FeCoZnSi [F4̄3m, no. 216], at a pressure of 9 GPa by BLYP → total magnetic moment per atom 0.85 μ_B/atom
RuAu₄ [R3̄m, no. 166], under biaxial strain of +1.5% in the (0001) plane, other dimensions fixed by GGA-PBE → total magnetic moment per atom 0.24 μ_B/atom
RhCo₄Ag [P6̄, no. 174], +1.5% biaxial strain parallel to (101̄0) by RPBE → total magnetic moment per atom 1.35 μ_B/atom
Cr₃Fe₃Ni₂C₂ [P4̄m2, no. 115], +0.8% strain applied along the [110] axis by GGA-PBEsol (remark: doubtful) → total magnetic moment per atom 0.57 μ_B/atom
FeIn2S4 [Fd-3m], spins alternating (001) planes by GGA-PBE → total magnetic moment per atom 0.00 μ_B/atom
Eu2Au5C4 [Fmmm] by PBE+U → total magnetic moment per atom 1.28 μ_B/atom
MoPI [P-6m2] by r²SCAN → total magnetic moment per atom 0.32 μ_B/atom
Co₄AgPdSn₂ [R3m, no. 160] by GGA-PBEsol → total magnetic moment per atom 0.68 μ_B/atom